Simulation summary

## Sr2CuO3 (distrontium cuprate) (Immm, no. 71), Ga_Cu center, substitution level 1/5
HSE06 results
remark: doubtful: it includes the strain energy of another functional's geometry
substitutional energy: -1.6 eV

## Mg2Zn3Se4Te (R3m)
PBEsol results
CBM effective mass: 0.11 m_e

## Nb4W2Mo3 (P-3m1, no. 164), Sc_Nb center (14-fold site), substitution level 1/16
optB88-vdW results
remark: doubtful: the average over energy may be far from the value at the Fermi level itself, and can even change the other way
electronic DOS in a window of about ±0.4 eV centered on the Fermi energy: 0.668 states/eV per atom

## Sr2AgCu3P4 (C222, no. 21), Ni_Cu center (5-fold site), substitution level 1/9
r2SCAN results
substitutional energy: -0.7 eV